First-principles data

## amorphous Al<sub>2</sub>O<sub>3</sub> surface at a coverage of 7.2 F atoms per nm², F atom (bonded to Xe) of intact adsorbed XeF2, coverage 0.90 per nm²
HSE06 ΔSCF on r²SCAN+rVV10 geometries results
remark: its lab check passed, but had no case like this; one small patch, and a learned potential made the glass; the surface is metastable, as it has a lower form; at best metastable, as a reacted form is lower; less sure, as electrons probably drifted into a level that the hole pulls down
fluorine 1s ionisation energy referred to the adsorbate-free surface's vacuum level after calibration against a single measured line: 692.24 eV

## hydroxylated monoclinic HfO2(-111), with 2.3 terminal OH and 2.3 bridging OH per nm², F atom (bonded to B) of intact adsorbed BF3, coverage 0.76 per nm²
HSE06 ΔSCF on r²SCAN+rVV10 geometries results
remark: its lab check passed, but had no case like this
fluorine 1s ionisation energy referred to the adsorbate-free surface's vacuum level after calibration against a single measured line: 691.41 eV

## amorphous SiO2 with 4.1 OH per nm², F atom (in a molecule with no bond to the surface; bonded to C; one of 6 alike) of intact adsorbed hexafluoroacetylacetone (enol), coverage 0.69 per nm²
PBEsol ΔSCF on r²SCAN+rVV10 geometries results
remark: its lab check passed, but had no case like this; one small patch, and a learned potential made the glass; the surface is metastable, as it has a lower form
fluorine 1s ionisation energy referred to the adsorbate-free surface's vacuum level after calibration against a single measured line: 693.88 eV

## H–Si(111) (one Si–H bond per top-layer atom), F atom (in C5H3F6O2; bonded to C; one of 6 alike) of reacted hexafluoroacetylacetone (enol) (turned into C5H3F6O2 (with H from the slab, on Si)), coverage 0.87 per nm²
PBEsol ΔSCF on r²SCAN+rVV10 geometries results
remark: its lab check passed, but had no case like this; other products may be lower
fluorine 1s ionisation energy referred to the adsorbate-free surface's vacuum level after calibration against a single measured line: 692.74 eV